DFT results

antiperovskite InLa3N (Pm-3m)
functional: PET-OMat-S (machine-learned potential)
G_VRH: 40.56 GPa
Hill Young's modulus EH: 100.5 GPa
elastic tensor component C11: 121.6 GPa
elastic tensor component C12: 35.22 GPa
elastic tensor component C44: 38.89 GPa
VRH Poisson's ratio: 0.238

trigonal Te (P3121)
functional: PBE+D3(BJ)
G_VRH: 23.71 GPa
Hill Young's modulus EH: 58.33 GPa
elastic tensor component C11: 54.13 GPa
elastic tensor component C12: 11.97 GPa
elastic tensor component C13: 32.98 GPa
elastic tensor component C33: 86.41 GPa
experiment: shear modulus 16.7 GPa (polycrystal, 298 K), Young's modulus 41 GPa, C11 32.8 GPa (trigonal, adiabatic), C12 8.6 GPa (trigonal, adiabatic), C13 24.9 GPa (trigonal, single crystal, constant electric field), C33 70.8 GPa (trigonal, single crystal, 298 K)